First-principles data

- dehydrated a-SiO2 surface carrying free OH groups (1.4 per nm²) alongside strained, exposed Si atoms, Ru atom (bonded to H and 10 C) of intact adsorbed (benzene)(1,3-cyclohexadiene)ruthenium, surface coverage 0.69 nm⁻²: r²SCAN ΔSCF on r²SCAN+rVV10 geometries (remark: not checked against measurements; one small patch, and a learned potential made the glass; the surface is metastable, as it has a lower form; less sure for a transition metal in a compound) core-level Ru 3d5/2 binding-energy shift (relative to Ru bonded to 10 C in gaseous Ru(C6H6)(chd)) 2.47 eV, initial-state part of the Ru 3d5/2 shift (relative to Ru bonded to 10 C in gaseous Ru(C6H6)(chd)) 3.02 eV, final-state (screening) part of the Ru 3d5/2 shift (relative to Ru bonded to 10 C in gaseous Ru(C6H6)(chd)) -0.55 eV